First-principles data

Compound	Space group	System	Theory	Remark	Platinum-195 hyperfine interaction principal value of least magnitude [MHz]	Middle-magnitude principal ¹⁹⁵Pt HFCC [MHz]	Largest-magnitude principal value of the ¹⁹⁵Pt hyperfine tensor [MHz]	¹⁹⁵Pt isotropic hyperfine coupling, core-polarization part [MHz]
4H-SiC	P6_3mc	Si-site Pt (PtSi), 4H polytype, charge -2, spin 1, on the hexagonal site of Si, about C3v symmetry, nucleus: Pt with 4 C at 2.09 to 2.13 Å, part of the defect and with the most spin	HSE06 hybrid DFT	transition-metal guests' couplings missed their lab check; the ground state is unsure; much of the isotropic part may be the PAW potential's error; the orbital term is left out, and may be large	-297	-297	-778	-506
hexagonal GaN	-	Ga-site Pt (PtGa), charge +1, spin 1, about Cs symmetry, nucleus: Pt with 4 N at 1.99 to 2.11 Å, part of the defect and with the most spin	HSE06 hybrid DFT	transition-metal guests' couplings missed their lab check; the ground state is unsure; much of the isotropic part may be the PAW potential's error; the orbital term is left out, and may be large	-797	-843	-1341	-771